Simulation summary

Mg2BaGe2 in I4/mmm / r2SCAN / rigidity modulus: 40.5 GPa / E-modulus: 95 GPa
Be2CuFe3Si2 in P-4m2, NSP calculation / r2SCAN / rigidity modulus: 134 GPa / E-modulus: 335 GPa
kesterite SnZnCu2S4 / r2SCAN / rigidity modulus: 32 GPa / E-modulus: 85 GPa
Hf2Ge2TeSe in P4/nmm / r2SCAN / rigidity modulus: 42 GPa / E-modulus: 97 GPa
Zn4Au3La4Si3 in Amm2 / r2SCAN / rigidity modulus: 39 GPa / E-modulus: 101 GPa
L21 SnZrRu2 / PBE / rigidity modulus: 102 GPa / E-modulus: 260 GPa
NpTe2 in P4/nmm / r2SCAN+rVV10 / rigidity modulus: 23 GPa / E-modulus: 62 GPa
Ru2Lu7Te2 in Imm2, NSP calculation / r2SCAN / rigidity modulus: 36.9 GPa / E-modulus: 95 GPa
CsRhSnO4 in Pmmn / r2SCAN+rVV10 / rigidity modulus: 32.6 GPa / E-modulus: 86.1 GPa
Li4HgNiO4 in R-3m / r2SCAN / rigidity modulus: 23 GPa / E-modulus: 63 GPa
KF3 in Pnma / r2SCAN+rVV10 / rigidity modulus: 10 GPa / E-modulus: 26 GPa
CrCu4Br6Cl in F-43m / r2SCAN+U / rigidity modulus: 11 GPa / E-modulus: 29 GPa
Co3Te8 in R-3 / r2SCAN / rigidity modulus: 43 GPa / E-modulus: 103 GPa
CuZrGe in Pnma / r2SCAN / rigidity modulus: 79 GPa / E-modulus: 200 GPa
hexagonal K3Sb / r2SCAN+rVV10 / rigidity modulus: 8 GPa / E-modulus: 19 GPa
V6Ta2Hf in Imma / PBE / rigidity modulus: 26 GPa / E-modulus: 75 GPa